Calculations on gaseous GaC7H10N in the saturated vapor over solid Ga2(C5H4N)2(Me)4 (C5H4N has SMILES [c-]1ccccn1) (molecular crystal, SG C2/c, 4 f.u./primitive cell, disordered structure treated as ordered) with r2SCAN-D4//rev-vdW-DF2 (remark: the same calculation in rev-vdW-DF2 missed its lab check on differences between like compounds; melting and decomposition are ignored; this method overstates metal-organics' vapor pressures, on average over tenfold) yield a mol. frac. at temp. where VP is 1 Torr of 6.5e-07.

With r2SCAN-D4//rev-vdW-DF2, we obtain for gaseous Al2(C17H32N3)2(OMe)2(Me)2 in the saturated vapor over solid Al2(C17H32N3)2(OMe)2(Me)2 (C17H32N3 has SMILES CCN(CC)C(=NC1CCCCC1)[N-]C1CCCCC1) (molecular crystal, space group C2/c, 2 formula units per primitive cell) (remark: the same calculation in rev-vdW-DF2 missed its lab check on differences between like compounds; melting and decomposition are ignored; this method overstates metal-organics' vapor pressures, on average over tenfold) a mol. frac. at temp. where VP is 1 Torr of 0.16.

Calculations on gaseous Li2(hmds)2(C4H10O)2 in the saturated vapor over solid Li2(hmds)2(C4H10O)2 (C4H10O has SMILES CCOCC) (molecular solid crystallizing in P-4n2, primitive cell containing 2 formula units) with r2SCAN-D4//rev-vdW-DF2 (remark: the same calculation in rev-vdW-DF2 missed its lab check on differences between like compounds; melting and decomposition are ignored; this method overstates metal-organics' vapor pressures, on average over tenfold; a very soft mode may overstate the entropy and pressure) yield a mol. frac. at temp. where VP is 1 Torr of 0.83.

Calculations on gaseous ErC14H19O in the saturated vapor over solid Er2(OtBu)2(C5H5)4 (molecular solid crystallizing in P21/c, primitive cell containing 2 formula units) with r2SCAN-D4//rev-vdW-DF2 (remark: the same calculation in rev-vdW-DF2 missed its lab check on differences between like compounds; melting and decomposition are ignored; this method overstates metal-organics' vapor pressures, on average over tenfold; a very soft mode may overstate the entropy and pressure) yield a mol. frac. at temp. where VP is 1 Torr of 0.73.